DFT results

compound  space group  method  result
RhSbSe  Pca2_1  r²SCAN+D4  net magnetic moment 0.00 μB/atom
PbGeTeS  Pmn21  GGA-PBE  formation energy -0.30 eV/atom